{"compound": "TiSnS₄", "space_group": "Imma, No. 74", "system": "under biaxial strain of -1.5% in the (001) plane", "method": "PET-OMAD-S (machine-learned potential)", "total energy per atom referenced to zero strain [meV per atom]": 2.384, "average in-plane stress (tensile positive) [GPa]": -1.250}
{"compound": "FeCoPt2", "space_group": "Fm-3m", "method": "MACE-MPA-0 (machine-learned potential)", "remark": "not the ground state; without LO-TO splitting", "highest phonon wavenumber at q = 0 (without LO–TO splitting) [cm⁻¹]": 160}
{"compound": "TiMoTe₄", "space_group": "C2/m, No. 12", "method": "rev-vdW-DF2", "shortest Ti nearest-neighbour distance [Å]": 2.755, "longest Ti–neighbour distance in the first coordination sphere [Å]": 2.780}
{"compound": "Mg₅In₂", "space_group": "C2/m, No. 12", "method": "DFT-PBEsol", "shortest Mg nearest-neighbour distance [Å]": 2.927, "longest Mg–neighbour distance in the first coordination sphere [Å]": 3.760}
{"compound": "CoAl", "space_group": "R-3m", "system": "+0.75% uniaxial strain along [11-20]", "method": "DFT-PBE", "net magnetic moment μ [μB per atom]": 0.32}
{"compound": "defect chalcopyrite zinc gallium selenide", "system": "under biaxial strain of +2% in the (001) plane", "method": "DFT (LDA)", "volume per atom [Å^3/atom]": 23.4}
{"compound": "YPdGa₂", "space_group": "Cmmm, No. 65", "method": "PET-OMAD-S (machine-learned potential)", "heat of formation [eV atom⁻¹]": -0.77}
{"compound": "TaNb3C4", "space_group": "Pmm2", "system": "+1.2% biaxial strain in the (100) plane", "method": "DFT-PBEsol", "longest Nb–neighbour distance in the first coordination sphere [Å]": 2.346, "strain component in the direction normal to (100) [%]": -0.694}